Calculated properties

M06-2X predicts that TiSn3S8 (C2/m) has a calculated width of the largest electronic gap close to EF of 3.396 eV and a calculated highest occupied to lowest unoccupied eigenvalue gap of 3.396 eV.
r2SCAN+rVV10 predicts that the (100) surface of CaMnOS (No. 36) (5.6 Å thin film) (remark: not the ground state) has a largest single-site spin moment (m_max) of 4.045 μ_B.